PET-OMat-S (machine-learned potential) gives an indium-for-palladium substitution in Cu3Au-type PdCu3 (on 1 of 8 sublattice sites) a substitution energy of 0.46 eV.
DFT (r2SCAN) gives the Ir-Pd compound Ir5Pd (#123) a lattice constant a of 2.728 Å, a lattice constant c of 11.61 Å, a density of 20.52 g/cm³, a mean distance to the nearest neighbour of 2.699 Å and a mean distance from Pd to its 12 nearest neighbours of 2.760 Å.
DFT (r2SCAN) predicts that neutral antisite bismuth on the gallium sublattice (12-fold site) in Sr-Ga-Bi compound Sr5Ga5Bi (#187) (pure-element reservoirs, 33-atom supercell) has a formation energy of 0.90 eV.
DFT (PBEsol) gives a (101)-oriented film of platinum gallium silicide (PtGaSi) (thickness t ≈ 10 Å (ordered-cell indices), Sn substitution at the outermost Ga sites) (remark: doubtful) a density of states within about 0.2 eV of the Fermi level of 0.271 states/eV per atom.